Calculated properties

Within LDA, Hg substituting for Zn in Ni6Zn2N (P4/mmm) (1 in 8) (remark: doubtful: it includes the strain energy of another functional's geometry) is found to have a substitution energy of 1.1 eV. Within MACE-MPA-0 (machine-learned potential), MgSc3Pd2 (P4/mmm) is found to have a frequency of the lowest Γ-point optical mode (negative values denote imaginary frequencies) of 71.47 cm-1. Within HSE06, neutral antisite Au on the Pt sublattice (Au(Pt)) in PtAu4 (I4/m) (30 atoms/cell) is found to have a density of states N(E) averaged over approximately EF ± 0.4 eV of 0.254 states/eV per atom. Within r2SCAN, the (100) surface of UNi2P2 (I4/mmm) (7.4 Å film) (remark: doubtful: the cell isn't fully relaxed) is found to have a surface energy per unit area of 1.8 J m-2. Within HSE06, the (11-20) surface of BaGaAl (P-6m2) (4.4 Å film) is found to have a work function φ of 2.9 eV. Within r2SCAN, a neutral Ti-on-Mg antisite (site 2 of 2) in Mg7TiH16 (Fm-3m) (24-atom cell, from the pure elements) is found to have an E_f of -1.3 eV. A Cu-on-Mg substitution (Cu(Mg)) in Mg6SnO8 (Fm-3m) (1/24 substitution) was studied in PBEsol, where its M_tot per cell equals 1 μB and its maximum site-projected spin moment equals 0.613 μB. Within HSE06, Fe4Co2PtNi9 (Pmmm) is found to have a formation enthalpy of -0.3 eV/atom. Within PBEsol, Ge4C (R-3m) is found to have an elastic constant C33 of 205.9 GPa, an elastic constant C44 of 52.61 GPa, a Poisson's ratio (Voigt–Reuss–Hill average) of 0.253, a Vickers hardness HV from an empirical formula of 7.754 GPa, an aggregate compressional wave velocity VP of 5.321 km/s and a polycrystalline transverse sound velocity of 3.062 km/s. Within HSE06, the (111) surface of Mg3Ga (Pm-3m) (12.4 Å film) (remark: doubtful) is found to have a density of states N(E) averaged over approximately EF ± 0.2 eV of 0.336 states/eV per atom. Within PBEsol, Co4Pt5Cu (Cm) is found to have a density of states N(E) averaged over approximately EF ± 0.4 eV of 1.079 states/eV per atom, a DOS spin polarization near EF of -46.09 % and a maximum site-projected spin moment of 1.940 μB. ScInAlN3 (P2/m) was studied in DD-RSH-CAM, where its computed widest band gap in the vicinity of the Fermi level equals 2.526 eV and its computed E_LUMO − E_HOMO equals 2.526 eV. In the lab, undoped Ag2CdGeS4 (orthorhombic) shows a band gap of 2.32 eV. Ga substituting for Ag in Ag2CdGeS4 (Pmn21) (1 in 8) was studied in HISS, where its computed widest band gap in the vicinity of the Fermi level equals 1.854 eV and its computed E_LUMO − E_HOMO equals 1.854 eV. Within MACE-MPA-0 (machine-learned potential), an Ag-on-Pd substitution (Ag(Pd)) in PdAl2 (Fm-3m) (1/8 substitution) is found to have a substitution energy of 1.7 eV. Within LDA, a Br-on-Te substitution (Br(Te)) (next to 3 Al) in Ga3AlTeSe3 (P3m1) (1/6 substitution) (remark: doubtful: it includes the strain energy of another functional's geometry) is found to have a substitution energy of -0.1 eV. Within Stillinger-Weber (force field), CdZn4Se4Te (R3m) is found to have a Voigt–Reuss–Hill shear modulus of 28.92 GPa, a Young's modulus (Voigt–Reuss–Hill average) of 76.01 GPa, an elastic constant C11 of 125.3 GPa, an elastic constant C12 of 55.77 GPa, an elastic constant C13 of 41.45 GPa and an elastic constant C33 of 95.13 GPa.